Computed values

When an ordered monolayer of the thiol C2H6S (R-SH → RS* + ½ H2, R = ethyl) on unmodified cobalt (0001) (molecular coverage 5.44 nm⁻², 2 per periodic cell) is calculated with optB88-vdW on rev-vdW-DF2 geometries (remark: not checked against measurements), the reaction energy per molecule (from the uncoated surface and the gas, negative if favourable) is -1.76 eV.